First-principles data

Compound, Space group, Case, Theory, Remark, Energy of the cheapest swap of two unlike atoms [eV]
InAsTe, No. 62, elements: metals, r2SCAN, -, 0.64
EuLu2O4, No. 62, -, r2SCAN, -, 1.64
Mn5Co3, No. 65, -, r2SCAN, -, -0.02
Sn3Te4, No. 166, -, r2SCAN+rVV10, -, 1.15
V6Si5, Ibam, -, r2SCAN, -, 2.97
DyRhSb, Pnma, -, r2SCAN, another defect is cheaper, 3.13
Gd4Ni2Si2Bi, Pnma, -, r2SCAN, -, 1.19
Mn3Fe9Rh, No. 1, -, r2SCAN, -, -0.81
Fe3Co4Ga, Im-3m, elements: metals, r2SCAN, -, -0.28
Rh7Ga, No. 225, -, r2SCAN, -, 0.50
C49-titanium disilicide, -, -, r2SCAN, -, 3.93
InAsSe, No. 55, elements: metals, r2SCAN+rVV10, -, 2.08
cubic Laves phase ScAl2, -, -, r2SCAN, -, 2.96
Ti2AlN MAX phase, -, -, r2SCAN, -, 2.58
AgInSe2, R-3m, -, r2SCAN, -, 0.49
HfNbN3, Pnma, -, HSE06, -, 0.54
CdNb2O6, Pbcn, -, r2SCAN, -, 1.91
Ca6Cu2Sn7, No. 12, -, r2SCAN, -, 0.85
thorium diarsenide (ThAs2), No. 62, -, r2SCAN, -, 3.90